First-principles data

orthorhombic ordered W₀.₅Mo₀.₅O₃ [Pmma]
functional: PBE
remark: doubtful: the gap is so narrow that the bands may be inverted
electron effective mass: 0.23 electron masses

Ga7Te10 [R32]
functional: r²SCAN
hole mass (harmonic mean over directions): 2.088 m_e